compound, system, method, remark, dissociation energy at 0 K [eV]
gas-phase dissociation Zr(SiMe3)Cl3 → ZrCl3 + SiMe3, -, B2GP-PLYP-D3(BJ)//ωB97X-D3(BJ), not checked against measurements, 2.53
the gas-phase dissociation SiMe3I → SiMe3 + I, -, B2GP-PLYP-D3(BJ)//ωB97X-D3(BJ), not checked against measurements, 3.51
reaction Pt(OAc)(g) → Pt(g) + OAc(g), -, r2SCAN-D4//ωB97X-D3(BJ), not checked against measurements; a ground state's spin is unsure, 2.91
the gas-phase dissociation VO(OH)3 → V(OH)3 + O, -, PBE0-D3(BJ)//ωB97X-D3(BJ), not checked against measurements, 5.81
removal of one hydrogen atom from an isolated GaH2F molecule to leave GaHF, -, PBE0-D3(BJ)//ωB97X-D3(BJ), not checked against measurements, 3.19
the gas-phase dissociation InMe(SiH3) → InMe + SiH3, -, CCSD(T)//ωB97X-D3(BJ), not checked against measurements, 1.01
gas-phase dissociation AlH3(NCMe) → AlH2(NCMe) + H, NCMe: acetonitrile, ωB97M-V//ωB97X-D3(BJ), not checked against measurements, 3.41
removal of one hydrogen atom from an isolated CHBr2 molecule to leave CBr2, -, PBE0-D3(BJ)//ωB97X-D3(BJ), not checked against measurements, 3.82
gas-phase dissociation Ge(vinyl)2 → Ge(vinyl) + C2H3, -, r2SCAN-D4//ωB97X-D3(BJ), not checked against measurements, 3.01
removal of one chlorine atom from an isolated HfH3Cl molecule to leave HfH3, -, ωB97M-V//ωB97X-D3(BJ), not checked against measurements, 5.62
the gas-phase dissociation CH2SiH3 → SiH3CH + H, parent molecule: silylmethyl radical, PBE0-D3(BJ)//ωB97X-D3(BJ), not checked against measurements, 4.32
the gas-phase dissociation BH3 → BH2 + H, -, B2GP-PLYP-D3(BJ)//ωB97X-D3(BJ), not checked against measurements, 4.41
the gas-phase dissociation SnH2Me2 → SnHMe2 + H, -, CCSD(T)//ωB97X-D3(BJ), not checked against measurements, 3.26
RuBr(CO)3 + CO dissociation channel of the isolated RuBr(CO)4 molecule, -, PBE0-D3(BJ)//ωB97X-D3(BJ), not checked against measurements, 1.18
gas-phase dissociation HfCl3(OtBu) → HfCl2(OtBu) + Cl, -, B2GP-PLYP-D3(BJ)//ωB97X-D3(BJ), not checked against measurements, 5.35
the gas-phase dissociation Mo(CO)2(N2) → Mo(CO)2 + N2, -, r2SCAN-D4//ωB97X-D3(BJ), not checked against measurements; a ground state's spin is unsure, 1.51
removal of one fluorine atom from an isolated MoSF molecule to leave MoS, -, ωB97M-V//ωB97X-D3(BJ), not checked against measurements, 5.66
removal of one iodine atom from an isolated SiBr2I2 molecule to leave SiBr2I, -, PBE0-D3(BJ)//ωB97X-D3(BJ), not checked against measurements, 2.87
the gas-phase dissociation HtBu-amd → (CH3)2CNHC(CH3)NC(CH3)3 + CH3, "parent molecule: N,N'-di-tert-butylacetamidine", ωB97M-V//ωB97X-D3(BJ), not checked against measurements, 3.53
gas-phase dissociation SnCl4(PMe3) → SnCl3(PMe3) + Cl, -, PBE0-D3(BJ)//ωB97X-D3(BJ), not checked against measurements, 3.29
gas-phase ZnH homolysis to Zn and H, -, r2SCAN-D4//ωB97X-D3(BJ), not checked against measurements, 1.09
the gas-phase dissociation SeMe → Se + CH3, -, ωB97M-V//ωB97X-D3(BJ), not checked against measurements, 2.70
removal of one oxygen atom from an isolated CH2FO molecule to leave CH2F, parent molecule: fluoromethoxy radical, ωB97M-V//ωB97X-D3(BJ), not checked against measurements, 4.44
the gas-phase dissociation TeI4 → TeI3 + I, -, PBE0-D3(BJ)//ωB97X-D3(BJ), not checked against measurements, 1.15
the gas-phase dissociation SeCl → Se + Cl, -, CCSD(T)//ωB97X-D3(BJ), not checked against measurements, 2.60
gas-phase dissociation BCl2(SMe) → BCl(SMe) + Cl, -, CCSD(T)//ωB97X-D3(BJ), not checked against measurements, 5.02
gas-phase dissociation 1-C6H12 → CH3CH2CH2CHCHCH2 + H, parent molecule: 1-hexene, CCSD(T)//ωB97X-D3(BJ), not checked against measurements, 3.61
removal of one iodine atom from an isolated SiH2FI molecule to leave SiH2F, -, r2SCAN-D4//ωB97X-D3(BJ), not checked against measurements, 3.21
gas-phase dissociation B(allyl)Cl2 → BCl2 + allyl, -, PBE0-D3(BJ)//ωB97X-D3(BJ), not checked against measurements, 3.64
CF3O + CHF2 dissociation channel of the isolated CF3OCHF2 molecule, parent molecule: difluoromethyl trifluoromethyl ether, r2SCAN-D4//ωB97X-D3(BJ), not checked against measurements, 4.18
gas-phase dissociation SiEtCl3 → SiCl3 + C2H5, -, ωB97M-V//ωB97X-D3(BJ), not checked against measurements, 3.93
gas-phase dissociation iPrOH → (CH3)2COH + H, parent molecule: isopropanol, ωB97M-V//ωB97X-D3(BJ), not checked against measurements, 3.94